First-principles data

GGA-PBEsol gives the band of the O-H stretch of hydrogen-bonded OH bonded to Ru and Si (one mode per cell) at the reacting site after the step O-Ru(C5H5)(CO)2* + H2O → O-Ru(OH)(CO)2* + CpH (earlier: RuCpEt(CO)2 binds at O-H and loses Et as C2H6) on α-cristobalite SiO2(101) with a single-silanol density of 4.9 nm⁻² (1.6 nm² per periodic cell) (remark: the product may have lower forms) a mean length of the stretching bonds of 0.994 Å.